First-principles data

Compound  Space group  Method  Result
WNiRh  Imm2  DFT (r2SCAN)  stiffness coefficient c44 175 GPa; stiffness coefficient c55 73.9 GPa; stiffness coefficient c66 171 GPa
RhPt₂MgO₆  Cmmm, #65  DFT (r2SCAN)  stiffness coefficient c44 39.6 GPa; stiffness coefficient c55 70.8 GPa; stiffness coefficient c66 115 GPa
MoW₇  R3̄m, #166  DFT (r2SCAN)  stiffness coefficient c11 516 GPa; stiffness coefficient c12 208 GPa; stiffness coefficient c13 219 GPa; stiffness coefficient c33 507 GPa; stiffness coefficient c44 164 GPa; stiffness coefficient c14 15.6 GPa
Ni2IrZn4  I4/mmm  DFT (r2SCAN)  stiffness coefficient c11 227 GPa; stiffness coefficient c12 114 GPa; stiffness coefficient c13 141 GPa; stiffness coefficient c33 171 GPa; stiffness coefficient c44 107 GPa; stiffness coefficient c66 83.5 GPa
Ru₂Mg₃Y₄  P2/m, #10  DFT (r2SCAN)  stiffness coefficient c11 76.0 GPa; stiffness coefficient c12 45.0 GPa; stiffness coefficient c13 31.6 GPa; stiffness coefficient c22 79.2 GPa; stiffness coefficient c23 37.9 GPa; stiffness coefficient c33 72.5 GPa
WScMg₂O₆  P1, #1  r2SCAN+U  stiffness coefficient c11 304 GPa; stiffness coefficient c12 135 GPa; stiffness coefficient c13 108 GPa; stiffness coefficient c22 286 GPa; stiffness coefficient c23 114 GPa; stiffness coefficient c33 267 GPa
Pd6GaAl  P4/mmm  DFT (r2SCAN)  stiffness coefficient c11 210 GPa; stiffness coefficient c12 163 GPa; stiffness coefficient c13 164 GPa; stiffness coefficient c33 209 GPa; stiffness coefficient c44 79.2 GPa; stiffness coefficient c66 79.1 GPa
zabuyelite (Li2CO3)  C2/c  DFT (r2SCAN)  stiffness coefficient c11 141 GPa; stiffness coefficient c12 61.0 GPa; stiffness coefficient c13 45.2 GPa; stiffness coefficient c22 160 GPa; stiffness coefficient c23 29.7 GPa; stiffness coefficient c33 54.3 GPa
Al₆Ag₆La  Immm, #71  DFT (r2SCAN)  stiffness coefficient c11 139 GPa; stiffness coefficient c12 67.5 GPa; stiffness coefficient c13 67.6 GPa; stiffness coefficient c22 188 GPa; stiffness coefficient c23 46.9 GPa; stiffness coefficient c33 166 GPa
SnMnCo₂  P4/mmm, #123  DFT (r2SCAN)  stiffness coefficient c11 280 GPa; stiffness coefficient c12 65.0 GPa; stiffness coefficient c13 116 GPa; stiffness coefficient c33 211 GPa; stiffness coefficient c44 126 GPa; stiffness coefficient c66 67.1 GPa
VHf₂Ba₃O₉  C2/m, #12  r2SCAN+U  stiffness coefficient c11 319 GPa; stiffness coefficient c12 94.3 GPa; stiffness coefficient c13 105 GPa; stiffness coefficient c22 302 GPa; stiffness coefficient c23 90.5 GPa; stiffness coefficient c33 305 GPa
Ti₃Hf₂N₄  P3̄m1, #164  DFT (r2SCAN)  stiffness coefficient c11 469 GPa; stiffness coefficient c12 116 GPa; stiffness coefficient c13 141 GPa; stiffness coefficient c33 447 GPa; stiffness coefficient c14 34.0 GPa